Calculated properties

[RPBE//r2SCAN+rVV10] otherwise H-covered Si(001) with a (2×1) reconstruction, reaction H2Se(g) → SeH* + H* (dissociative adsorption) at the two atoms of one dimer (bare Si and bare Si), lateral cell area of 2.36 nm² (remark: not checked against measurements): adsorption energy before reaction (negative if bound) = -0.34 eV, reaction energy (from the separated reactants to the product) = -2.27 eV
[RPBE//r2SCAN+rVV10] OH-terminated SiO2(101) (α-cristobalite, single silanols, 4.9 OH nm⁻²), etch step (*CH2)2(*O)SiF + HF(g) → (*CH2)2SiF2 + *OH (HF breaking the Si-O back bond; CH2 in place of two of the site's O neighbours), 1.63 nm² slab model (remark: not checked against measurements): adsorption energy before reaction (negative if bound) = -0.36 eV, reaction energy (from the separated reactants to the product) = 0.20 eV